compound & system & functional & remark & ⁶⁷Zn quadrupole coupling constant (C_Q) [MHz] & ηQ \\
\hline
underdense amorphous InGaZnO4 of density 5.53 g/cm³ & Zn atom (bonded to 4 O; 3.81 Å from the defect) at an O vacancy holding one H (charge -1; as H on metal; the missing O was bonded to 1 In and 2 Ga; nearest metals Ga at 1.6 Å, In at 2.3 Å, Ga at 2.6 Å, Zn at 3.5 Å and Ga at 3.5 Å) & r²SCAN & such values missed their lab check; a learned potential made the glass; metals trap two of the electrons, and in HSE06 such forms are almost never as stable as charge +1; includes a lasting rearrangement of the glass & 38.9 & 0.81 \\